sodium bismuth disulfide (R-3m)
functional: PET-OMat-S (machine-learned potential)
V/N: 24.4 Å³/atom

Se2S (P1), -2.4% biaxial strain in the (001) plane
functional: rev-vdW-DF2
calculated band gap Eg: 0.79 eV

CaLa2PbO6 (R-3)
functional: HSE06 hybrid DFT
theoretical density: 6.660 g/cm³
mean distance to the closest neighbouring atom: 2.218 Å
a-axis length: 6.042 Å
c lattice constant: 14.69 Å
average distance from the Pb site to its 6 nearest neighbors: 2.165 Å

CsRbNa2Cd2O4 (C2), +2.4% biaxial strain in the (001) plane, other dimensions held
functional: r2SCAN meta-GGA
hole effective mass mh* harmonically averaged over directions: 1.475 m_0
E(ε) − E(0): 7.061 meV/atom
average in-plane stress (tensile positive): 2.449 GPa

Li2SrCrO4 (I-42m)
functional: HSE06 hybrid DFT
magnetic moment per atom: 0.25 μB per atom

Ti2Mo5 (I4/mmm)
functional: GGA-PBEsol
V/N: 15.3 Å³/atom

NbRu2Mg (Fm-3m)
functional: GGA-PBEsol
V/N: 14.9 Å³/atom

Al5PSb4 (I-4)
functional: GGA-PBEsol
bulk modulus K: 59 GPa

Ba2Sr2Se3Te (Pmmm), +1% biaxial strain in the (001) plane
functional: r2SCAN meta-GGA
remark: doubtful
average electron effective mass: 0.40 m_0

In2Ga5P5Sb2 (R3m), at 0.5 GPa
functional: PET-OMAD-S (machine-learned potential)
V/N: 23.7 Å³/atom

Ga3Al2P4Sb (R3m), -2.25% biaxial strain in the (11-20) plane
functional: HSE06 hybrid DFT
calculated band gap Eg: 0.26 eV

Sn3TiTe8 (C2/m)
functional: rev-vdW-DF2
average distance from the Sn site to its 6 nearest neighbors: 3.025 Å